DFT results

Task: estimate the PET-MAD-S 1.6 (machine-learned potential) result for MgZnSeTe (Pmm2).
Answer: bulk modulus B0 46 GPa

Q: What does PET-MAD-S 1.6 (machine-learned potential) give for ZrPt6Cu (P4/mmm)?
A: The bulk modulus B0 is 187 GPa.

Task: estimate the PET-OMat-S (machine-learned potential) result for Al₃Cu₃SeS₅ (P31m, No. 157).
Answer: bulk modulus B0 86 GPa

Task: estimate the DFT (PBEsol) result for CaPb₂Te₂Se (Immm, No. 71).
Answer: bulk modulus B0 46 GPa

Q: What does DFT (PBEsol) give for Mg₂Hg₂SSe₃ (P3m1, No. 156)?
A: The bulk modulus B0 is 51 GPa.

Task: estimate the vdW-DF2 result for ScSb (P63/mmc) (started as wurtzite).
Answer: bulk modulus B0 46 GPa
In the lab, ScSb (Fm-3m) shows a bulk modulus of 58 GPa.

Task: estimate the PET-OMAD-S (machine-learned potential) result for YRu (Pm-3m).
Answer: bulk modulus B0 111 GPa

Q: What does PET-OMat-S (machine-learned potential) give for Ni₄PdAl₃ (P4/mmm, No. 123)?
A: The bulk modulus B0 is 166 GPa.